amorphous InGaZnO4 of low density (4.75 g/cm³), metal atom (of those within 4 Å) whose 1s level changes most at an O vacancy (charge +2)
functional: LAK ΔSCF on r2SCAN geometries
remark: not checked against measurements; a learned potential made the glass; some sites include a lasting rearrangement of the glass
intersite spread in the chemical shift of the Zn 2p photoelectron binding energy (1σ, restricted to the 14 sites where that atom is Zn): 0.49 eV

amorphous Ga-Zn oxide (Ga:Zn = 1:1), nearest metal to an H on metal at an O vacancy holding one H (charge +1)
functional: r2SCAN ΔSCF
remark: not checked against measurements; a learned potential made the glass; some sites include a lasting rearrangement of the glass
intersite spread in the chemical shift of the Zn 2p photoelectron binding energy (1σ, restricted to the 10 sites where that atom is Zn): 0.25 eV

amorphous Ga-Zn oxide (Ga:Zn = 1:5), nearest metal to an H on metal at interstitial H (charge -1)
functional: HSE06 ΔSCF on r2SCAN geometries
remark: not checked against measurements; a learned potential made the glass; some sites include a lasting rearrangement of the glass; most sites probably have a lower form
intersite spread in the chemical shift of the Zn 2p photoelectron binding energy (1σ, restricted to the 26 sites where that atom is Zn): 0.26 eV

In-Ga-Zn oxide (amorphous, 1:1:2 metal atomic ratio), metal with a share of the trapped electrons at an O vacancy holding one H (charge -1; with two electrons trapped on metals)
functional: HSE06 ΔSCF on r2SCAN geometries
remark: not checked against measurements; a learned potential made the glass; most sites may ionize in a larger cell; some sites include a lasting rearrangement of the glass; most sites are probably less stable than at charge +1
intersite spread in the chemical shift of the Zn 2p photoelectron binding energy (1σ, restricted to the 14 sites where that atom is Zn): 0.29 eV

In-Ga-Zn oxide (amorphous, 1:3:6 metal atomic ratio), metal atom (of those within 4 Å) whose 1s level changes most at interstitial H (charge +1)
functional: r2SCAN ΔSCF
remark: not checked against measurements; a learned potential made the glass; some sites aren't minima in HSE06; some sites include a lasting rearrangement of the glass
intersite spread in the chemical shift of the Zn 2p photoelectron binding energy (1σ, restricted to the 22 sites where that atom is Zn): 0.39 eV